DFT results

According to r2SCAN+rVV10, monoclinic InNbMoO7 (No. 11) has an energy of formation of -2.25 eV per atom.
According to DFT-r2SCAN, monoclinic BeGe2Si28N40 (No. 6) has an energy of formation of -1.18 eV per atom.